compound & case & theory & remark & vacuum level at the polarization's positive face minus that at its negative face [eV] \\
\hline
slab model of the orthorhombic Pca21 ZrO$_{2}$ (011) surface (free-standing, 8 cation layers) & polar axis ∥ c, biaxial strain ε = -3%, uncapped & LDA on r2SCAN+rVV10 geometries & not checked against measurements; it may have no barrier to the lower form; only metastable & -1.08 \\
slab model of the orthorhombic Pca21 Hf$_{0.5}$Zr$_{0.5}$O$_{2}$ (011) surface (free-standing, 4 cation layers) & polar along c, Hf and Zr ordered in alternate layers, positive face with 3 adsorbed H$_{2}$O minus 1 H⁺, negative face with 3 adsorbed H$_{2}$O plus 1 H⁺, all per 37 Å² & PBEsol on r2SCAN+rVV10 geometries & not checked against measurements; some molecules are loosely bound and turn easily; sensitive to the arrangement of H & 0.19 \\